compound	symmetry	system	method	remark	mean electron effective mass [m_e]
GeSSe	C2, no. 5	ordered variant in C2	PBEsol	-	0.59
Al₃YLa₂O₉	P4/mmm, no. 123	-0.75% isotropic strain within the (001) plane	LAK	-	0.51
Ga₂YN₃	C2/c, no. 15	using the YSc₂N₃ cell parameters	r2SCAN	-	0.13
SnHfSi2O8	Cm	-	WC	-	0.40
In₃Sc₃YN₇	I4mm, no. 107	+5.4% [110]/[001] shear strain	PBE	doubtful: the gap is so narrow that the bands may be inverted	0.26
Cd₂RbCsF₆	Fm-3m, no. 225	-	RPBE	-	0.43
Cu₂AuI₃	P3m1, no. 156	[11-20] axis strained uniaxially by -2.4%	PBE+D4	-	0.10
K₂SeBr₆ (potassium hexabromoselenate)	Fm-3m, no. 225	-1% isotropic strain within the (001) plane	PBEsol	-	0.30
AlScN₂	P3m1, no. 156	-	r2SCAN	doubtful	0.81
PdBa₄O₆	R-3c, no. 167	+0.8% isotropic strain within the (10-10) plane	PBE	doubtful	2.38
rock-salt NaBr	Fm-3m	-	PBEsol+SOC	-	0.31
SnSi₄C₅	R3m, no. 160	-	GFN1-xTB (tight binding)	-	0.66